DFT results

Zr2OsPdSb2 (I-42d) by r2SCAN => effective hole mass parallel to the ab plane 1.0 m₀, hole mass parallel to the c-axis 3.6 m₀
Sc-Ta compound Sc5Ta (Amm2) by r2SCAN => net spin moment 0.23 Bohr magnetons per atom
(NH4)2HgCl4·H2O (Pbam) by r2SCAN+rVV10 => convex hull distance ΔE_hull 0.0 meV per atom, atomization energy per atom 3.11 eV/atom, ρ_calc 3.01 g/cm3, formation energy with SOC -0.788 eV/atom
Y4Mg3Bi (R-3m) by r2SCAN => absorptive part of the interband relative permittivity at 0.5 eV 13, absorptive part of the interband relative permittivity at 0.75 eV 30, absorptive part of the interband relative permittivity at 1 eV 40, absorptive part of the interband relative permittivity at 1.25 eV 32, absorptive part of the interband relative permittivity at 1.5 eV 30, absorptive part of the interband relative permittivity at 2 eV 16
In-Ga-Bi compound In2GaBi (P4/mmm) by r2SCAN+rVV10 => ⟨q_Bader⟩(In) 0.17 e, ⟨q_Bader⟩(Ga) -0.15 e, ⟨q_Bader⟩(Bi) -0.18 e
Au2GeSb (R-3m) by r2SCAN => electron occupation of the 5d subshell per gold atom 9.6, centre of gravity of the occupied Au 5d states with respect to the Fermi energy -4.94 eV, electron occupation of the 4s subshell per germanium atom 1.7, centre of gravity of the occupied Ge 4s states with respect to the Fermi energy -8.33 eV, electron occupation of the 4p subshell per germanium atom 2.8, centre of gravity of the occupied Ge 4p states with respect to the Fermi energy -3.62 eV
C10H12N2O2 (P-1) by r2SCAN+rVV10 => Pugh ratio (K/G) 2.22, longitudinal speed of sound 3.92 km s⁻¹, transverse sound velocity 2.08 km s⁻¹, average acoustic velocity 2.33 km s⁻¹, Debye temperature 339 K, glass limit of κ_lat 1.1 W/(m·K)
Sc-W-Mn compound ScW2Mn9 (C2) by r2SCAN => single-crystal elastic constant C44 77.4 GPa, single-crystal elastic constant C55 70.4 GPa, single-crystal elastic constant C66 77.3 GPa, single-crystal elastic constant C15 -1.6 GPa, single-crystal elastic constant C25 -0.3 GPa, single-crystal elastic constant C35 -1.6 GPa